According to LDA, the neutral tellurium vacancy (next to 1 Mo and 2 V) in orthorhombic Mo3VS4Te4 (Imm2) (calculated in a cell of 24 atoms) has a density of states within about 0.4 eV of the Fermi level of 0.354 states/eV per atom.
At the OFR2 level, the neutral antimony vacancy in tetragonal Ni9Si2Sb (P4/mmm) (calculated in a cell of 48 atoms) shows a density of states within about 0.4 eV of the Fermi level of 0.788 states/eV per atom.
At the rVV10 level, Se substituting for S (site 1 of 2) in Zr3S2Te4 (P3m1) (25% Se) shows a density of states within about 0.4 eV of the Fermi level of 0.326 states/eV per atom.
According to r²SCAN, a nickel dopant on a palladium site in rhombohedral Pd3Se8 (R-3) (1 in every 9 substituted) has a density of states within about 0.4 eV of the Fermi level of 0.553 states/eV per atom.
At the r²SCAN+D3(BJ)-ATM+SOC level, orthorhombic Ta3WS6Se2 (Imm2) shows a density of states within about 0.4 eV of the Fermi level of 0.470 states/eV per atom.
At the r²SCAN+D3(BJ)-ATM level, the neutral zirconium vacancy (3-fold site) in orthorhombic Zr4AlN2 (Cmcm) (calculated in a cell of 28 atoms) shows a density of states within about 0.4 eV of the Fermi level of 0.378 states/eV per atom.
At the HSE level, D022 WNi3 shows a density of states within about 0.4 eV of the Fermi level of 0.487 states/eV per atom.
According to HSE, orthorhombic Sc4S3 (Cmmm) has a density of states within about 0.4 eV of the Fermi level of 0.422 states/eV per atom.
At the r²SCAN+D3(BJ) level, Br substituting for S (site 2 of 3) in PdNb2S6 (C2/m) (1 in 18) shows a density of states within about 0.4 eV of the Fermi level of 0.169 states/eV per atom.
At the r²SCAN level, orthorhombic Y2Ir3GaSi4 (C222) shows a density of states within about 0.4 eV of the Fermi level of 0.441 states/eV per atom.
According to MS0, tetragonal V8Sn (I4/mmm) has a density of states within about 0.4 eV of the Fermi level of 1.187 states/eV per atom.
According to HSE06+D3(BJ), the neutral platinum vacancy (site 2 of 2) in trigonal HfPt3Se8 (P-3m1) (calculated in a cell of 36 atoms) has a density of states within about 0.4 eV of the Fermi level of 0.228 states/eV per atom.
At the vdW-DF3-opt2 level, a neutral Sn vacancy (site 2 of 2) in TaSn4Se10 (P-3m1) (45-atom cell) (remark: doubtful: the cells may differ in a second way, such as a distortion that only some of them made, so their differences needn't come from the stated change) shows a density of states within about 0.4 eV of the Fermi level of 0.215 states/eV per atom.
According to HSE06+D3(BJ), trigonal HfZr3Se6Te2 (P3m1) has a density of states within about 0.4 eV of the Fermi level of 0.124 states/eV per atom.
According to GGA-PBEsol, Cd substituting for Al (5-fold site) in YAg2Al2 (Cmme) (1 in 12) has a density of states within about 0.4 eV of the Fermi level of 0.519 states/eV per atom.
According to r²SCAN+rVV10, Sc2Rh4ZnAgB (I4mm) has a density of states within about 0.4 eV of the Fermi level of 0.222 states/eV per atom.